First-principles data

Task: estimate the PBEsol result for Ru4NiCu3Al8 [Amm2] (-1% biaxial strain in the (010) plane).
Answer: mean atomic volume 12.8 Å^3/atom

Q: What does PBEsol+DMFT give for tetragonal Al3Mo2Cu [P4/mmm] (+2% (001) biaxial strain)?
A: The largest screened d-shell local moment in the paramagnetic phase is 0.110 μB, the highest instantaneous on-site magnetic moment of the d electrons is 1.737 μB and the mass enhancement m*/m is 1.066.

Q: What does SG4 give for Ga5N4P [I-4m2] (+1% biaxial strain in the (001) plane)?
A: The average DOS within approximately ±0.2 eV of the Fermi level is 0.048 states/eV per atom, the E_strain is 1.369 meV/atom and the mean in-plane normal stress in the tension-positive convention is 1.895 GPa.

Task: estimate the PET-OMat-S (machine-learned potential) result for ZrMoSiC3 [P3m1].
Answer: lowest optical phonon frequency at Γ (imaginary shown as negative) 48.63 1/cm